With PW91, we obtain for hexagonal Ni2CoPd (No. 187) a density of states within about 0.2 eV of the Fermi level of 1.268 states/eV per atom, a mean Fermi velocity of 2.699 10⁵ m/s, a spin polarisation near the Fermi level of -70.97 % and a largest spin moment on one atom of 1.836 μB. With PBEsol, we obtain for IrCoGe (P63/mmc) a density of states within about 0.2 eV of the Fermi level of 0.699 states/eV per atom. With PBEsol, we obtain for rhombohedral V2CO (No. 166) (-4.5% equibiaxial strain in (0001)) a density of states within about 0.2 eV of the Fermi level of 0.615 states/eV per atom, a mean Fermi velocity of 3.656 10⁵ m/s, an energy relative to the unstrained cell of 63.68 meV/atom and a mean in-plane stress, positive in tension of -26.12 GPa. Calculations on AuCu2 (P-3m1) (-2% uniaxial strain along [0001]) with revPBE yield a density of states within about 0.2 eV of the Fermi level of 0.291 states/eV per atom, a mean Fermi velocity of 10.89 10⁵ m/s and a uniaxial stress, positive in tension of -3.082 GPa. Calculations on trigonal Ta2VN3 (No. 164) (at 1.5 GPa) with PBE yield a density of states within about 0.2 eV of the Fermi level of 0.572 states/eV per atom. With vdW-DF-C09, we obtain for tetragonal Sc2PbSnO6 (No. 123) (remark: doubtful: the average over energy may be far from the value at the Fermi level itself, and can even change the other way) a density of states within about 0.2 eV of the Fermi level of 1.034 states/eV per atom. Calculations on tetragonal Ta2VC3 (No. 139) with PBE yield a density of states within about 0.2 eV of the Fermi level of 0.408 states/eV per atom. With r2SCAN, we obtain for tetragonal SrCaCo2O4 (No. 139) a density of states within about 0.2 eV of the Fermi level of 0.608 states/eV per atom, a spin polarisation near the Fermi level of -81.81 % and a largest spin moment on one atom of 2.069 μB.